First-principles data

According to DD-PBE0 on HSE06 geometries, Ir on Zr's site in monoclinic ZrO2 [P21/c] (charge +1, spin 1, about C1 symmetry, nucleus: Zr with 7 O at 2.04 to 2.27 Å, 3.21 Å from the atom with the most spin) (remark: not checked against measurements; the ground state is unsure) has a quadrupolar coupling constant of ⁹¹Zr of 26.5 MHz.